Computed values

| Compound | Symmetry | Method | Result |
|---|---|---|---|
| RbCmS4 | P4/nbm, no. 125 | r²SCAN+rVV10 shifted to the HSE06 gap | refractive index for 589 nm light polarised normal to the c axis 2.66; index of refraction along c at a wavelength of 589 nm 2.24 |
| Mg4Ga2Bi | I-4m2, no. 119 | r2SCAN | optical dielectric constant (real part, 633 nm) -6.0; imaginary part of the dielectric function at 633 nm 25 |
| Ca2Ni | Cmcm, no. 63 | r2SCAN | magnetization M 0.00 μB/atom |
| Ba3Sr7Ca2 | Cmmm, no. 65 | r2SCAN | mean atomic volume 57.7 Å3/atom |
| Sr2PdAu | P2_1/m, no. 11 | r2SCAN | closest Pd–Au contact distance 2.85 angstrom; closest Sr–Pd contact distance 3.22 angstrom |
| RaMnF4 | Cmc2_1, no. 36 | r²SCAN+U | average Bader charge of Ra 1.78 e; average Bader charge of Mn 1.63 e; average Bader charge of F -0.85 e |
| Ba2AlNpS6 | Fm-3m, no. 225 | r2SCAN | average Bader charge of Ba 1.57 e; average Bader charge of Al 2.38 e; average Bader charge of Np 1.98 e; average Bader charge of S -1.25 e |
| MnICl3 | P21/c | r²SCAN+U+rVV10 | formation enthalpy -0.96 eV/atom |